Computed values

| compound | space group | functional | largest sphere-integrated U moment magnitude [Bohr magnetons] |
|---|---|---|---|
| UCd2F8 | I-42m | HSE06 | 1.66 |